Calculated properties

[PBEsol on HSE06 geometries] rutile GeO2, point defect Ir_Ge, charge +1, spin 1, about D2h symmetry, nucleus: O with 3 Ge at 1.88 to 1.90 Å, 3.92 Å from the atom with the most spin, mean of 8 alike: ¹⁷O Fermi contact term = -0.99 MHz, ¹⁷O anisotropic hfi parameter (A∥ − a)/2 = -0.78 MHz, e²qQ/h for ¹⁷O = 7.74 MHz, spin density integrated over the atom's Voronoi cell = 0.008 electrons
[HSE06] hafnon (HfSiO4), Al_Si–La_Hf pair, charge -1, spin 1/2, about C1 symmetry, nucleus: O with 1 Si at 1.64 Å and 2 Hf at 2.14 to 2.28 Å, 2.37 Å from the atom with the most spin: ¹⁷O Fermi contact term = -33.2 MHz, ¹⁷O anisotropic hfi parameter (A∥ − a)/2 = -26.4 MHz, e²qQ/h for ¹⁷O = 2.45 MHz, EFG asymmetry parameter η = 0.56, spin density integrated over the atom's Voronoi cell = 0.151 electrons, site-projected net spin of s character (PAW sphere) = 0.005 electrons